Calculated properties

- NbHf5N6 [P2/m]: PET-OMat-S (machine-learned potential) B_0 256 GPa
- Ga2CuAgO4 [P-6m2]: MACE-MPA-0 (machine-learned potential) B_0 134 GPa